rev-vdW-DF2//r²SCAN+rVV10 predicts that the reaction O-H* + Hf(NO3)4 → O-Hf(NO3)3* + HNO3 on amorphous SiO2 with 4.1 OH/nm² (1.45 nm² cell) (remark: r2SCAN+rVV10 missed its lab check on barriers; one patch of a glass that a learned potential made; the slab has a lower form) has a surface reaction barrier starting from the adsorbed state of 1.07 eV and a transition-state level, with the zero of energy at the separated reactants of -0.25 eV.
optB88-vdW//r²SCAN+rVV10 predicts that the reaction SiH3Me → SiH2Me* + H* (opening one of the surface's Si-Si bonds; SiH3Me = methylsilane) on Cl-terminated Si(100)-(2×1), one Cl per surface dimer atom (1.18 nm² cell) (remark: r2SCAN+rVV10 missed its lab check on barriers; a higher saddle may lie on the way) has a surface reaction barrier starting from the adsorbed state of 2.15 eV and a transition-state level, with the zero of energy at the separated reactants of 1.88 eV.